{"compound": "Ba3Ra2Br10", "space_group": "Immm, orthorhombic", "method": "r²SCAN+rVV10", "magnetic moment [μ_B/atom]": 0.00}
{"compound": "VCrY2O6", "space_group": "P2_1/c, monoclinic", "method": "PBE", "magnetic moment [μ_B/atom]": 0.00}
{"compound": "MnNa2F5", "space_group": "C2/c, monoclinic", "method": "r²SCAN+U", "magnetic moment [μ_B/atom]": 0.00}
{"compound": "Pd2NiCl6", "space_group": "C2/m, monoclinic", "method": "r²SCAN+U", "magnetic moment [μ_B/atom]": 0.00}
{"compound": "cubic quadruple perovskite Mn7CaO12", "method": "PBE", "magnetic moment [μ_B/atom]": 0.00}
{"compound": "ScTlSe2", "space_group": "P6_3/mmc, hexagonal", "method": "r²SCAN", "magnetic moment [μ_B/atom]": 0.00}
{"compound": "GaYLi", "space_group": "Immm, orthorhombic", "method": "PBE", "magnetic moment [μ_B/atom]": 0.00}
{"compound": "CrTeI", "space_group": "Imma, orthorhombic", "method": "r²SCAN+rVV10", "magnetic moment [μ_B/atom]": 1.00}